gaseous RhCp(NCMe)⁻, doublet, anion of: (acetonitrile)(cyclopentadienyl)rhodium by ωB97X-D3(BJ) => Hirshfeld charge on Rh 0.16 e, Hirshfeld N_α − N_β for the Rh atom 0.80, Hirshfeld spin population of the cyclopentadienyl (Cp) group 0.15, Hirshfeld ρ_s(MeCN) 0.05